According to scalar-relativistic Hartree-Fock, the isolated neutral Li–Nb diatomic system (lowest-energy spin-unrestricted solution found) (remark: unlike r2SCAN's) has a net number of unpaired electrons at 0.3 Å of 4, a net number of unpaired electrons at 0.5 Å of 0.00, a net number of unpaired electrons at 1.3 Å of 6 and a net number of unpaired electrons at 1.4 Å of 6.
According to optB88-vdW//r2SCAN+rVV10, the reaction EtSH → SEt* + H* (by S-H scission; EtSH = ethanethiol) on clean molybdenum (110) surface (1.12 nm² of surface per supercell) (remark: not checked against measurements) has a ΔE_rxn (separated reactants → adsorbed products) of -3.23 eV.
According to ωB97M-V//r2SCAN+rVV10, HCl/a-InGaZnO4 with 6.9 surface OH groups per nm² (coverage 0.86 per nm², reacted: split into Cl (on In) and H (on O), 1 Cl-H bond opened) (remark: not checked against measurements; one small patch, and a learned potential made the glass; the surface is metastable, as it has a lower form; other products may be lower) has a reaction energy for chemisorption from the gas, with reaction at the surface (negative = exothermic) of -1.56 eV.
At the HSE06+D3(BJ)//r2SCAN+rVV10 level, a 6-atom Pt cluster on CH3-terminated Si(111), with one CH3 per top-layer Si atom (putative global minimum, unreacted with the surface) (remark: the same calculation in r2SCAN+rVV10 missed its lab check; a larger cell may hold a lower, longer shape; rests on an intact structure that is metastable against reacting with the surface) shows a cluster binding energy per atom with respect to atoms in vacuum (> 0 if bound) of 3.11 eV and a fragmentation energy into adsorbed clusters of 4 and 2 atoms of 3.14 eV.